Hf5Zr2C3N4 [Cm], O substituting for N (site 3 of 4), 1 in 12; r²SCAN+D3(BJ); substitution energy -1.5 eV
YAgS2 [P-421m]; GGA-PBEsol; mean electron mass 0.46 electron masses
TaTi2Sn2Se10 [C2/m]; r²SCAN+D3(BJ)-ATM; energy of formation -0.8 eV per atom
CuAgBiO3 [Pc]; r²SCAN (remark: doubtful: the cell and its end members may not have kept one structure); energy of mixing from Ag2BiO3 and Cu2BiO3 in the Pc structure 24.03 meV/atom
YCuO3 [Pbcm]; HSE; lattice constant a 3.753 Å; lattice constant b 12.20 Å; lattice constant c 5.256 Å
SrLa2ZrO6 [R3], N substituting for O (next to 1 Zr), 16.7% N; optB88-vdW+SOC; net spin moment of the cell 0.998 μB; largest spin moment on one atom 0.506 μB; largest orbital moment on one atom, in size 0.003 μB
Ti3Co2Cu, (110) film, about 8 Å thick, with Ir for the outermost Co; HSE; calculated band gap 0.0 eV
ScAl3N4 [P-43m]; r²SCAN; shear modulus (Hill average) 88.85 GPa; Young's modulus (Hill average) 230.6 GPa; energy of mixing from AlN and ScN in the F-43m structure 88.82 meV/atom; Poisson's ratio (Hill average) 0.298; longitudinal speed of sound in a polycrystal 9.645 km/s; transverse speed of sound in a polycrystal 5.175 km/s
TaWSSe3 [P-6m2], neutral Se-site vacancy (site 3 of 3), 36-atom cell; rVV10; density of states within about 0.4 eV of the Fermi level 0.463 states/eV per atom
Ba4Mg5Y, (110) film, about 12 Å thick (on the ordered crystal's own axes); HSE; density of states within about 0.2 eV of the Fermi level 0.922 states/eV per atom
Y2SbTe (1 1 0) surface [P4/mmm], 12.2 Å film; HSE; calculated band gap 0.0 eV
TiNbSb (1 0 0) surface [I4mm], 5.3 Å film; GGA-PBEsol; surface energy 2.0 J/m²
BiAs2S4 [P1], Te substituting for As (site 4 of 4), 1 in 8; r²SCAN; calculated widest gap near the Fermi level 0.841 eV; calculated gap between filled and empty levels 0.441 eV
BaHfS3 (10-10) surface [R-3c], 8.1 Å film; HSEsol; calculated smallest direct gap 2.804 eV
Au4InGa2, (10-11) film, about 11 Å thick (on the ordered crystal's own axes), with Si for the outermost Ga; GGA-PBEsol; density of states within about 0.2 eV of the Fermi level 0.338 states/eV per atom
ScAgTe2O8 (0 1 0) surface [Cmmm], 3.6 Å film; HSEsol; calculated smallest direct gap 1.292 eV
Sn3GeSi2 [Cm], neutral Sn-on-Ge antisite (next to 1 Si and 3 Sn), 36-atom cell, from the pure elements; r²SCAN; defect formation energy 0.2 eV
ScRuSi [P-62m]; PET-OMat-S (machine-learned potential); energy of formation -0.9 eV per atom
VIr2Al8 [Immm], Si substituting for Al (next to 7 Al, 3 Ir and 1 V), 1 in 32; HSE; substitution energy 0.4 eV
Mg2Ga3AlO8 [C2/m], neutral O-site vacancy (next to 2 Ga and 2 Mg), 28-atom cell; DFT-LDA; calculated widest gap near the Fermi level 1.462 eV; calculated gap between filled and empty levels 1.462 eV
Y5BSe4 [I4/m], neutral Y-site vacancy (next to 2 B and 4 Se), 40-atom cell, from the pure elements; PET-MAD-S 1.6 (machine-learned potential); defect formation energy 2.8 eV
In5S7 [C2/m], Br substituting for S (site 3 of 4), 1 in 21; MS1; density of states within about 0.4 eV of the Fermi level 0.176 states/eV per atom
Rh5Pt [P4/mmm], (110) surface, 3.8 Å film; r²SCAN; density of states within about 0.2 eV of the Fermi level 2.112 states/eV per atom
PbPdF4 [I4/mcm], neutral Pd-site vacancy, 24-atom cell, from the pure elements; GGA-PBEsol; defect formation energy 0.7 eV